Simulation summary

Compound & System & Functional & Remark & log10(net TOF / s⁻¹) at 150 °C, without competing reactions & log10(net TOF / s⁻¹) at 250 °C, without competing reactions & log10(net TOF / s⁻¹) at 350 °C, without competing reactions & log10(net TOF / s⁻¹) at 450 °C, without competing reactions \\
\hline
methylated amorphous SiO2 (a model of SiOCH), with 2.8 Si-CH3 and 1.4 OH per nm² & reaction OH* + EtOH → OEt* + H2O (EtOH = ethanol), 1.45 nm² cell, gas at 10 Pa & transition-state theory on r²SCAN+rVV10 & this method missed its lab check on sticking probabilities; one patch of a glass that a learned potential made; the slab may have a lower form; with estimated vibrations & -6.2 & -5.2 & -4.4 & -3.8 \\